Within r2SCAN ΔSCF, a Zn atom (neighbours O at 1.98 and 2.10 Å; H at 1.56 Å; nearest metal Zn at 2.71 Å; 1.56 Å from the defect) at an O vacancy with one H 2.6 Å away (charge -1; as H on metal; the missing O was bonded to 4 Zn; the metals nearest to the vacant site are Zn at 1.5 Å, Zn at 1.6 Å, Zn at 1.8 Å, Zn at 2.1 Å and Zn at 3.5 Å) in a-GaZnO (Ga:Zn = 1:2) (remark: not checked against measurements; a learned potential made the glass; metals trap two of the electrons, and in HSE06 such forms are almost never as stable as charge +1; without the cell's charged background, about 0.2 eV higher per unit of positive charge) is found to have a core-level Zn 2p binding-energy shift (relative to its element's mean in the defect-free film) of 0.07 eV.

A Zn atom (neighbours O at 1.91, 1.95 and 1.99 Å; H at 1.78 Å; nearest metal Zn at 2.88 Å; 1.78 Å from the defect) at an O vacancy holding one H (charge +1; as H on metal; the missing O was bonded to 4 Zn; nearest metals Zn at 1.6 Å, Zn at 2.0 Å, Zn at 2.1 Å, Zn at 2.9 Å and Zn at 3.5 Å) in a-GaZnO (Ga:Zn = 1:5) was studied in HSE06 ΔSCF on r2SCAN geometries (remark: not checked against measurements; a learned potential made the glass; without the cell's charged background, about 0.2 eV higher per unit of positive charge), where its core-level Zn 2p binding-energy shift (relative to its element's mean in the defect-free film) equals 0.24 eV.

A Zn atom (neighbours O at 1.98, 1.98, 2.00, 2.15 and 2.25 Å; nearest metal Zn at 2.77 Å) in a-GaZnO (Ga:Zn = 1:1) (quenched structure 4, no defects) was studied in LAK ΔSCF on r2SCAN geometries (remark: not checked against measurements; a learned potential made the glass), where its core-level Zn 2p binding-energy shift (relative to its element's mean in the defect-free film) equals -0.22 eV.

A Zn atom (neighbours O at 1.94, 1.97 and 2.01 Å; H at 1.63 Å; nearest metal Zn at 2.86 Å; 1.63 Å from the defect) at an O vacancy holding two H (charge 0; as two H on metals; the missing O was bonded to 2 In and 2 Zn; nearest metals Zn at 2.1 Å, Zn at 2.1 Å, In at 2.2 Å, In at 2.8 Å and Zn at 3.2 Å) in a-InZnO (In:Zn = 1:5) was studied in HSE06 ΔSCF on r2SCAN geometries (remark: not checked against measurements; a learned potential made the glass), where its core-level Zn 2p binding-energy shift (relative to its element's mean in the defect-free film) equals 0.00 eV.